Simulation summary

NiVTe2 (space group Pmna) by r2SCAN+rVV10 => maximum sphere-projected spin moment 1.72 μ_B, E(best non-AM order) − E(best AM order) -37 meV per magnetic atom
Tl2CuI2Cl2 (space group I4/mmm, tetragonal) by HSE06 => calculated band gap 0.1 eV
ZrPdAgZn (space group F-43m, cubic) by r²SCAN => 450 nm reflectance 38 %, 550 nm reflectance 46 %, 633 nm reflectance 39 %, 650 nm reflectance 39 %
CsK2ZnH5 (space group I4/mcm, tetragonal) by r²SCAN => electric field gradient Vzz at Cs -5.48 ×10²¹ V/m², Cs quadrupolar asymmetry parameter ηQ 0.00, absolute value of eQV_zz/h at the cesium nucleus 0.455 MHz, highest pure quadrupole resonance frequency of cesium 0.097 MHz, electric field gradient Vzz at K -1.46 ×10²¹ V/m², K quadrupolar asymmetry parameter ηQ 0.22
Sc4Ru2PdCu (space group R-3m, rhombohedral) by r²SCAN => Sc 3d projected DOS at the Fermi level (states/eV per Sc atom) 0.43, Ru 4d projected DOS at the Fermi level (states/eV per Ru atom) 0.30, Pd 4d projected DOS at the Fermi level (states/eV per Pd atom) 0.14, Cu 3d projected DOS at the Fermi level (states/eV per Cu atom) 0.15
Cs3KTe2O8 (space group P-3m1) by r²SCAN => n-type DOS effective mass 0.61 mₑ, effective density of states in the conduction band at 300 K 1.2e+19 per cm³, splitting between the lowest and second-lowest conduction bands 0.77 eV, mh* 13 mₑ, hole DOS effective mass 15 mₑ, hole effective density of states (Nv) at 300 K 1.5e+21 per cm³
CrSbF10 (space group P21/c) by r2SCAN+U+rVV10 => mean Bader charge on chromium atoms 2.46 e, mean Bader charge on antimony atoms 3.39 e, mean Bader charge on fluorine atoms -0.59 e
Mg4Pt5Sn6 (space group R3m) by r²SCAN => B0 103 GPa